## H2 dissociation (H2* → 2 H*) on Ru(0001) with 3.9 preadsorbed C2H5 per nm², in-plane cell area 1.02 nm²
r²SCAN+rVV10//rev-vdW-DF2 results
remark: not checked against measurements; an adsorbed state may be short-lived
reaction energy (each species adsorbed separately): -0.53 eV

## gaseous Rh(C5Me5)(C2H4), name: (ethylene)(pentamethylcyclopentadienyl)rhodium
binary-encounter-Bethe (BEB) theory on Hartree-Fock orbitals with an ωB97M-V threshold results
remark: not checked against measurements; Hartree-Fock's electronic state may differ from DFT's
total electron-impact ionization cross section at 8 eV: 0.576 Å²
total electron-impact ionization cross section at 10 eV: 1.42 Å²
total electron-impact ionization cross section at 12 eV: 2.92 Å²
total electron-impact ionization cross section at 15 eV: 5.86 Å²
total electron-impact ionization cross section at 20 eV: 13.1 Å²
total electron-impact ionization cross section at 30 eV: 23.9 Å²

## MoO2Br2* + B* → MoO2Br* + BBr* on Mo(110)
r²SCAN+rVV10//rev-vdW-DF2 results
remark: this method puts whole depositions too far uphill
reaction energy (each species adsorbed separately): 0.77 eV

## bare β-Si3N4(0001), gain peak (mostly the antisymmetric C-H stretch of CH2 bonded to C and N) in the infrared difference spectrum (after less before, reacting groups only, field normal to the surface, 20 cm-1 line width) of the step Hf(NEtMe)4 → Hf(NEtMe)3* + NEtMe*, 1.5 nm² cell
r²SCAN+rVV10 results
remark: such values missed their lab check in r2SCAN+rVV10; the product may have lower forms
harmonic wavenumber: 2925 cm-1

## gas-phase dissociative ionization e⁻ + HNMe2 → NHMe + CH3⁺ + 2 e⁻, parent molecule: dimethylamine
B2GP-PLYP-D3(BJ)//ωB97X-D3(BJ) results
remark: this method's mean absolute error is over its lab check's limit
thermochemical threshold energy at 0 K: 13.11 eV

## a-SiO2 with a surface OH coverage of 4.1 per nm², reaction OH* + CF3C2H4SH → C3H4F3S* + H2O, A = 1.45 nm² per cell
optB88-vdW//r²SCAN+rVV10 results
remark: r2SCAN+rVV10 missed its lab check on barriers; an unconfirmed saddle; one patch of a glass that a learned potential made; the slab has a lower form
activation barrier (from the adsorbed state): 1.44 eV
transition-state energy (relative to the separated reactants): 0.49 eV

## amorphous InGaZnO4 quenched at 3 K/ps, O atom (bonded to 1 In, 1 Ga and 1 Zn; 3.04 Å from the defect) at an O vacancy (charge 0; the missing O was bonded to 2 Ga and 1 Zn; nearest metals Ga at 1.4 Å, Zn at 1.4 Å, Ga at 2.1 Å, Zn at 3.5 Å and Zn at 3.6 Å)
LAK on r²SCAN geometries results
remark: such values missed their lab check; a learned potential made the glass
quadrupole coupling C_Q of ¹⁷O: 3.05 MHz

## gas-phase dissociative electron attachment e⁻ + SiH3(OEt) → SiH3 + OEt⁻
r²SCAN-D4//ωB97X-D3(BJ) results
remark: not checked against measurements
thermochemical threshold energy at 0 K: 2.83 eV

## gaseous FeBr(CO)2, name: bromodicarbonyliron
ωB97M-V//ωB97X-D3(BJ) results
remark: a ground state's spin is unsure
Fe 3d share of the orbital emptied by vertical ionization: 62 %
C 2p share of the orbital emptied by vertical ionization: 16 %
O 2p share of the orbital emptied by vertical ionization: 10 %
Br 4p share of the orbital emptied by vertical ionization: 6 %
root-mean-square radius of the orbital emptied by vertical ionization: 1.6 Å

## gaseous AlH2(nBu), name: butyldihydridoaluminium
binary-encounter-Bethe (BEB) theory on Hartree-Fock orbitals with an ωB97M-V threshold results
remark: not checked against measurements
total electron-impact ionization cross section at 10 eV: 0.0723 Å²
total electron-impact ionization cross section at 12 eV: 0.541 Å²
total electron-impact ionization cross section at 15 eV: 2.01 Å²
total electron-impact ionization cross section at 20 eV: 5.41 Å²
total electron-impact ionization cross section at 30 eV: 10.2 Å²
total electron-impact ionization cross section at 50 eV: 13.9 Å²

## splitting of surface-bound CNH2 into surface-bound CNH and one hydrogen adatom on the silicon/titanium-terminated (131) face of C54 TiSi2 (a-axis shortest, c-axis longest)
RPBE//rev-vdW-DF2 results
activation barrier from the adsorbed reactant: 1.32 eV

## t-phase Hf0.5Zr0.5O2 (P42/nmc) with 3.12% Ba (cation-site basis) and 1.56% compensating O vacancies (O-site basis), in-plane cell vectors of the polar phase's (111) plane scaled by +2% biaxial strain, own orientation of lowest energy, one special quasi-random Zr16Hf15BaO63 cell
r2SCAN meta-GGA results
remark: not checked against measurements; the tetragonal cell is distorted, and is tetragonal only on average
mean optical permittivity: 4.84

## gas-phase dissociation Mo(EtCp)(CO) → Mo(CO) + EtCp
B2GP-PLYP-D3(BJ)//ωB97X-D3(BJ) results
remark: not checked against measurements; spin-contaminated
bond dissociation energy at 0 K: 4.61 eV

## bare molybdenum(110) versus amorphous SiO2, OH coverage 4.1 nm⁻², initial uptake of MoCl5 after the inhibitor ethanol (100 Pa; a full layer wherever it stays), p_precursor = 10 Pa
transition-state theory on r²SCAN+rVV10 (no better than guessing on published processes) results
remark: this method missed its lab check on sticking probabilities; first steps on ideal surfaces, not a film's selectivity; one patch of a glass that a learned potential made; the slab has a lower form; this approach missed its lab check on selectivity; uptake on Mo(110) is rough
log10 of the uptake rate on Mo(110) over that on SiO2 (250 °C): 1.0

## gas-phase reaction BMe2(OEt) → BHMe2 + MeCHO
CCSD(T)//PBE0-D3(BJ) results
remark: not checked against measurements
activation enthalpy at 298 K (one step): 224.2 kJ/mol

## C40 tantalum disilicide, r2SCAN lattice parameters and atomic positions
r²SCAN+SOC results
mean Fermi velocity: 5.30 ×10⁵ m/s